First-principles data

We ran r2SCAN on AgCs₃O in P6₃/mmc, No. 194 and found that its modulus of rigidity (Hill average) is 4.09 GPa, its Hill-averaged Young's modulus is 10.42 GPa, its C11 is 14.35 GPa, its C12 is 4.38 GPa, its C13 is 1.80 GPa and its C33 is 25.99 GPa. We ran MEAM (force field) on Ni₃Pd in C2/m, No. 12 and found that its modulus of rigidity (Hill average) is 75.02 GPa, its Hill-averaged Young's modulus is 198.5 GPa, its Poisson's ratio (Hill) is 0.323, its longitudinal wave speed cL in a polycrystal is 5.441 km s⁻¹, its vt (polycrystal) is 2.781 km s⁻¹ and its θD from elastic constants is 404.2 K.